Ir-Ni compound IrNi [Cmmm] | r2SCAN meta-GGA | formation enthalpy: 0.24 eV per atom
WCoGe [P-62m] | DFT-LDA (remark: doubtful: it includes the strain energy of another functional's geometry) | formation enthalpy: -0.03 eV per atom
Hg6STe5 [Cm] | r2SCAN meta-GGA (remark: doubtful: it includes the strain energy of another functional's geometry) | formation enthalpy: -0.21 eV per atom
PbSi3C2Ge2 [P3m1] | rev-vdW-DF2 | formation enthalpy: 0.20 eV per atom